Computed values

[r²SCAN] Pd-Pt-Cu compound Pd7Pt3Cu2 in P2/m: saturation magnetization = 0.11 T, spin polarization at EF = -27 %
[r2SCAN+U] potassium manganese oxide (K2Mn3O7) in P-1: saturation magnetization = 0.67 T
[r²SCAN] strontium neptunium plutonium oxide (Sr2NpPuO6) in P21/c: saturation magnetization = 0.52 T
[r2SCAN+U] sodium cobalt indium oxide (Na3CoIn3O8) in R-3m: saturation magnetization = 0.062 T
[r²SCAN] ordered Ni3In0.5Al0.5 in P4/mmm: saturation magnetization = 0.21 T, spin polarization at EF = -60 %
[r²SCAN] Li3PuN3 in I4/mmm: saturation magnetization = 0.14 T, spin polarization at EF = 100 %
[r2SCAN+rVV10] thallium europium chloride (TlEuCl3) in Cmcm: saturation magnetization = 0.55 T
[r²SCAN] potassium barium tungsten oxide (KBa2WO6) in P21/c: saturation magnetization = 0.069 T, spin polarization at EF = -100 %